According to r²SCAN, Ga_Sc in rock salt scandium monosulfide (sublattice concentration 1/16) has a lattice constant a of 5.230 Å, a mean distance from the doped site to its 6 nearest neighbours of 2.633 Å and a change in volume per atom of 1.174 %. According to r²SCAN, monoclinic Ga₂Ni₄La₃ in C2/m, No. 12 has a lattice constant a of 10.28 Å, a lattice constant b of 4.223 Å, a lattice constant c of 8.196 Å, a density of 7.466 g/cm³, a mean distance to the nearest neighbour of 2.595 Å and a β of the conventional cell of 98.52 °. At the r²SCAN level, B_Si in monoclinic HfSnSi₂O₇ in C2, No. 5 (16.7% B substitution) shows a lattice constant a of 6.898 Å, a lattice constant b of 8.636 Å, a lattice constant c of 4.596 Å, a mean distance from the doped site to its 4 nearest neighbours of 1.500 Å and a change in volume per atom of -3.535 %. At the r²SCAN level, Fe_Sc (site 2 of 2) in rhombohedral ZrPbSc₂O₆ in R3, No. 146 (sublattice concentration 1/8) shows a lattice constant a of 5.556 Å, a lattice constant c of 14.52 Å, a mean distance from the doped site to its 6 nearest neighbours of 2.080 Å and a change in volume per atom of -0.981 %. According to r2SCAN+D3(BJ), Sb_Se (site 3 of 3) in triclinic W₃TaS₅Se₃ in P1, No. 1 (sublattice concentration 1/6) has a lattice constant a of 3.263 Å, a lattice constant b of 5.663 Å, a lattice constant c of 13.03 Å, a mean distance from the doped site to its 3 nearest neighbours of 2.758 Å and a change in volume per atom of 1.101 %. At the PBEsol level, Zr2VCo3 in R-3m shows a lattice constant a of 5.021 Å and a lattice constant c of 11.37 Å. At the r²SCAN level, Mo_Nb (7-fold site) in tetragonal Nb₅Se₄ in I4/m, No. 87 (sublattice concentration 1/15) shows a lattice constant a of 9.926 Å, a lattice constant c of 3.445 Å, a mean distance from the doped site to its 7 nearest neighbours of 2.696 Å and a change in volume per atom of -0.490 %. At the r²SCAN level, Ga5AlN6 in Pmm2 shows a lattice constant a of 3.165 Å, a lattice constant b of 9.502 Å and a lattice constant c of 4.475 Å.